Calculated properties

When forsterite (Mg2SiO4) (Pnma) (at 7.5 GPa) is calculated with GGA-PBE, the calculated bandgap is 5.0 eV. When Mg2SiO4 (forsterite, olivine, Pnma) at ambient pressure is measured, the band gap is 8.8 eV (approximate).

We ran GGA-PBE on NiCoRu$_{2}$ (P4/mmm, #123) and found that its E$_{f}$ is 0.3 eV atom⁻¹.

When MgEuTl (Pnma) is calculated with PBE+U, the E$_{f}$ is -0.3 eV atom⁻¹.

We ran HSEsol on HfSiC$_{2}$ (P3m1, #156) and found that its calculated bandgap is 1.4 eV.

We ran GGA-PBEsol on TaAlPb$_{2}$O$_{6}$ (P4/mmm, #123) and found that its average volume per atom is 12 A^3/atom.

When Sn$_{2}$ZnCdO$_{6}$ (R3, #146) is calculated with vdW-DF-C09 (remark: doubtful: it includes the strain energy of another functional's geometry), the E$_{f}$ is -1.6 eV atom⁻¹.

When AgLiCl$_{2}$ (I4$_{1}$/amd, #141) is calculated with PET-MAD-S 1.6 (machine-learned potential), the average volume per atom is 20 A^3/atom.

We ran r²SCAN on SnZn$_{2}$GeO$_{6}$ (R3, #146) and found that its calculated lowest direct bandgap is 2.637 eV.

We ran r²SCAN on HgTe (P3221) (+0.5% biaxial strain in the (0001) plane) and found that its E$_{strain}$ is 0.114 meV/atom and its mean in-plane stress σ$_{∥}$ (positive = tensile) is 0.109 GPa.

When cubic VC is calculated with GGA-PBE, the density of states within about 0.2 eV of the Fermi energy is 0.574 states/eV per atom and the mean Fermi velocity ⟨v$_{F}$⟩ is 4.597 10⁵ m/s.

We ran MACE-MPA-0 (machine-learned potential) on Cd5HgTe6 (P-3m1) and found that its E$_{f}$ is -0.3 eV atom⁻¹.

When Sr2VReS6 (Fm-3m) is calculated with GGA-PBEsol, the lowest Γ-point phonon frequency excluding acoustic modes (imaginary reported as negative) is -139.3 1/cm.

We ran GGA-PBE on VNb$_{4}$C$_{2}$N$_{3}$ (Cm, #8) (-3% equibiaxial strain in (001)) and found that its calculated bandgap is 0.0 eV.

We ran PET-OMAD-S (machine-learned potential) on Ga$_{2}$PdLu (Cmmm, #65) (remark: doubtful: it relaxed to a cell whose proportions differ from the given one's by over 8%; without LO-TO splitting) and found that its highest phonon wavenumber at q = 0 (without LO–TO splitting) is 259 1/cm.

We ran GGA-PBEsol on NiCo$_{2}$Fe$_{3}$ (P4/mmm, #123) and found that its E$_{f}$ is 0.0 eV atom⁻¹.

We ran GGA-PBEsol on VTiGe$_{2}$ (Cmmm, #65) and found that its calculated bandgap is 0.0 eV.